DFT results

Calculations on MgZn4Te2Se3 (space group Cm) with r²SCAN yield a formation energy of -0.83 eV/atom. With r²SCAN, we obtain for LiFeCl4 (lithium iron chloride) (space group Cmmm) (remark: doubtful: it relaxed to a cell whose proportions differ from the given one's by over 8%) a formation energy of -1.38 eV/atom.